DFT results

At the HSE06 ΔSCF on r2SCAN+rVV10 geometries level, a surface Al atom (bonded to 4 O, and to O of the adsorbate; 1.5 Å below the adsorbate-free surface's top heavy atom) beside intact adsorbed acetylacetone (enol) on hydroxylated α-Al2O3(0001) surface with 5.1 terminal and 5.1 bridging OH groups per nm² (adsorbate coverage of 0.73 per nm²) (remark: a bond of the surface opens) shows a core-level Al 2p3/2 binding-energy shift (relative to the substrate's own line) of 0.51 eV.